Computed values

compound & space group & system & method & remark & result \\
\hline
C & Fd-3m, no. 227 & Ti_C, charge -1, spin 1/2, about D2d symmetry, nucleus: C with 4 C at 1.49 to 1.56 Å, 2.57 Å from the atom with the most spin, mean of 8 alike & r2SCAN on HSE06 geometries & in a test radical the isotropic part was over 25% off the all-electron value & carbon-13 contact hyperfine coupling 44.2 MHz; b(¹³C) (where A∥ = a + 2b) 1.26 MHz \\
clean α-Al2O3(0001) & - & Si atom (bonded to 2 H and 2 N, and to O of the surface) of intact adsorbed SiH2(NHtBu)2, adsorption density 0.73 nm⁻² & r2SCAN on r2SCAN+rVV10 geometries & partly dissociated, with a bond stretched by over 18%; a bond of the surface opens & ground-state QTAIM charge of Si 2.88 e; Bader charge on Si in the core-hole state, including the charge of the hole 2.36 e; change in adsorbate Bader electron population from the ground state to the core-hole state (overestimates electron transfer) 0.28 \\
reactant complex of the gas-phase reaction MoH2Cp2 + HOSiH2OSiH2OH → MoH(OSiH2OSiH2OH)Cp2 + H2 & - & singlet; path: proton relay through the neighboring OH; second reactant: a molecular model of a pair of neighbouring silanols; surface modeled: silica & ωB97M-V//ωB97X-D3(BJ) & not checked against measurements & ΔH_298 with respect to the isolated reactants -58.8 kJ mol⁻¹ \\
wurtzite GaN with 25% Nd on the cation sublattice & - & stress-free, Ga36Nd12N48 SQS supercell, one configuration, monodomain & r2SCAN+rVV10 & not checked against measurements & piezoelectric coefficient e33 1.15 C m⁻²; piezoelectric coefficient e31 -0.64 C m⁻²; piezoelectric coefficient e15 -0.43 C m⁻²; substrate-clamped piezoelectric coefficient (e31,f) -1.12 C m⁻² \\
Al- and Nb-codoped o-ZrO2 (Pca2₁), Al at 12.5% and Nb at 12.5% of the cation sublattice & - & zero stress, single Zr24Al4Nb4O64 SQS, single domain, axis 1 ∥ long axis, axis 3 ∥ P (fluorite reference) & DFT-PBEsol & not checked against measurements; uncertain, as one strain is very soft & d33 -3.0 pm/V; d31 -10.8 pm/V; d32 -2.3 pm/V; d15 -11.0 pm/V; d24 10.0 pm/V \\
CoSi2(111) without adsorbates, its outer trilayer consisting of one Co plane between two Si planes & - & O atom (in C4CoO4; bonded to C, and to Si of the surface) of reacted Co2(CO)8 (split into 2 × C4CoO4 (on Co and Si)), adsorption density 0.91 nm⁻² & r2SCAN+rVV10 & other products may be lower & O–C bond length 1.27 angstrom; length of the O-Si bond to the substrate 1.80 angstrom; vertical distance above the highest heavy atom of the adsorbate-free surface 1.6 angstrom \\
one added water molecule (whole or as two hydroxyls) in amorphous InGaZnO4 & - & at a site beside a void where it rests at charge 0 as two hydroxyls, with O bonded to In at 2.15 Å, In at 2.25 Å, Ga at 2.27 Å, and O bonded to Zn at 2.05 Å, Zn at 2.12 Å, In at 2.38 Å & HSE06 (relaxed in HSE06) & a learned potential made the glass; not checked against measurements, and a related check on crystals missed; one site in one model & energy difference ΔE (two hydroxyls minus intact molecule) -0.17 eV \\
diamond cubic Si & - & nearest-neighbor Sn_Si–Si_i pair, charge +1, spin 1/2, about Cs symmetry, nucleus: Si with 6 Si at 2.43 to 2.77 Å and 1 Sn at 2.68 Å, part of the defect and with the most spin & r2SCAN on HSE06 geometries & this charge is never the stable one & integrated spin magnetization in the atom's Voronoi volume 0.231 electrons \\
beta-Si3N4 & P63/m & S on N's site, in its lowest form at each charge & DD-r2SCAN & a doubtful state; not checked against measurements & relaxation volume at charge -1, Fermi level at the top of the valence band 10.1 Å^3; V_rel (q = -1, EF = CBM) 7.8 Å^3; gradient of formation energy against tensile biaxial strain, (001) plane, charge -1, p-type limit (EF at VBM) -398 meV/%; minimum ∂E_form/∂ε over orientations, uniaxial tension along [100] with lateral relaxation, charge state -1, Fermi level at Ev -187 meV/%; max ∂E_form/∂ε for [100] uniaxial stress, tension positive, maximum taken over orientations, charge state q = -1, εF = VBM -54 meV/% \\
4-atom aluminum nucleus on the clean ZrN(100) surface & - & lowest-energy isomer identified, without surface reaction & r2SCAN+rVV10 & this method missed its lab check & binding energy per atom relative to isolated adatoms (positive = bound) 0.23 eV; detachment energy of one atom to an isolated adatom 0.40 eV; per-atom energy with the bulk metal as zero -0.06 eV; average energy per atom needed to remove all atoms of the cluster from the surface to vacuum as free atoms 3.80 eV; E_2 + E_2 − EN (adsorbed clusters, N the total number of atoms) 0.12 eV \\
free-standing (001) slab of polar orthorhombic (Pca21) Hf0.5Zr0.5O2 with 6 cation layers & - & polar axis c, Hf and Zr in alternate planes, 1×2 cell, with 2 × (OH⁻ added on the positive face and H⁺ added on the negative face), doped with 1 Ge for Hf per 53 Å² cell, dopants in the outermost cation layer at the polarization's positive face & r2SCAN on r2SCAN+rVV10 geometries & the same calculation in r2SCAN+rVV10 missed its lab check & segregation energy from the film's middle (negative if favorable) -1.133 eV per Ge \\
Ni substituting for Al at the Σ3 (112)[1-10] symmetric tilt grain boundary in CsCl-type NiAl & - & 1.24 solute atoms per nm² & DFT-r2SCAN & - & closest Ni-Al approach 2.37 angstrom; minimum Ni–Ni separation 2.47 angstrom; expansion normal to the boundary relative to the clean boundary -0.03 angstrom \\
bare (110) face of molybdenum & - & reaction Mo(NtBu)2(NMe2)2 → Mo(NtBu)(NMe2)2* + NtBu* (Mo(NtBu)2(NMe2)2 = bis(tert-butylimido)bis(dimethylamido)molybdenum) at a full inhibitor layer of (dimethylamino)trimethylsilane (bound by SiMe3(NMe2) → SiC5H14N* + ½ H2; 2.0 per nm²), less one molecule per cell,, cell footprint 1.54 nm², gas pressure set to 10 Pa & transition-state theory on r2SCAN+rVV10 & not checked against measurements; the inhibitors move aside, over an unknown barrier; with estimated vibrations & kB T² d ln k/dT for the reaction from the adsorbed state at 250 °C 0.51 eV; log10 A (s⁻¹), reaction from the adsorbed state, 250 °C 13.1; log10 of the surface reaction rate constant relative to the adsorbed state, k in s⁻¹, T = 250 °C 8.2; log10 of the backward rate constant (s⁻¹) at 250 °C 7.0; log10(forward TOF / s⁻¹) at 250 °C, without the back reaction 4.1 \\
Ca-Si co-doped wurtzite AlN with 8.33% Ca and 8.33% Si on the cation sites & - & stress-free, Al40Ca4Si4N48 SQS supercell, one configuration, monodomain & DFT-r2SCAN & not checked against measurements & piezoelectric coefficient e33 1.46 C m⁻²; piezoelectric coefficient e31 -0.51 C m⁻²; piezoelectric coefficient e15 -0.35 C m⁻²; substrate-clamped piezoelectric coefficient (e31,f) -0.99 C m⁻² \\
Au & Fm-3m, no. 225 & Te on Au's site at the top of the slip by 1/6[11-2] on (111) & DFT-r2SCAN & - & tellurium Bader net charge at the nearest site to the fault plane 0.36 e; nearest-neighbour distance of Te at the site closest to the fault plane 2.878 angstrom; Bader charge on Te in the bulk-like region far from the fault 0.38 e; shortest interatomic distance to Te at a site far from the fault 2.973 angstrom; defect relaxation volume away from the fault, in the bulk-like region 9.5 Å^3 \\
bare Cu(111) & - & bis(cyclopentadienyl)ruthenium adsorbed on a full inhibitor layer of pyridine (bound by pyridine → C5H4N* + ½ H2; 4.7 per nm²), less one molecule per cell,, 1.48 nm² cell & transition-state theory on r2SCAN+rVV10 & not checked against measurements; with estimated vibrations & molecular desorption activation energy from the local Arrhenius slope at 250 °C 0.59 eV; log10 of the desorption prefactor of the molecularly adsorbed species in s⁻¹ at 250 °C 16.3; log10 of the rate coefficient for molecular desorption in s⁻¹ at 150 °C 9.2; log10 of the rate coefficient for molecular desorption in s⁻¹ at 250 °C 10.6; log10 of the rate coefficient for molecular desorption in s⁻¹ at 350 °C 11.5 \\